In-Ga-O in the amorphous phase (In:Ga at. ratio 1:5), O atom (bonded to 3 Ga; 2.61 Å from the defect) at an O vacancy holding one H (charge +1; as H on metal; the missing O was bonded to 3 Ga; nearest metals Ga at 1.8 Å, Ga at 1.9 Å, Ga at 2.2 Å, Ga at 3.6 Å and Ga at 3.8 Å) | r2SCAN (remark: not checked against measurements; a learned potential made the glass; without the cell's charged background, about 0.2 eV higher per unit of positive charge; with the core hole its sign may differ) | O 1s XPS binding energy shift (initial-state approximation) referenced to the mean of all O sites in the defect-free film: 0.62 eV | change in the atom's initial-state O 1s binding energy on introducing the defect: -0.04 eV
amorphous In-Ga-Zn oxide (In:Ga:Zn = 3:1:1), O atom (bonded to 3 In; 3.99 Å from the defect) at interstitial H (charge -1; as a hydroxyl; nearest metals Zn at 2.6 Å, In at 2.9 Å, In at 2.9 Å, Ga at 3.0 Å and In at 3.1 Å) | r2SCAN (remark: not checked against measurements; a learned potential made the glass; it may ionize in a larger cell; metals trap two of the electrons, and in HSE06 such forms are almost never as stable as charge +1; without the cell's charged background, about 0.2 eV higher per unit of positive charge; with the core hole its sign may differ) | O 1s XPS binding energy shift (initial-state approximation) referenced to the mean of all O sites in the defect-free film: -0.33 eV | change in the atom's initial-state O 1s binding energy on introducing the defect: 0.09 eV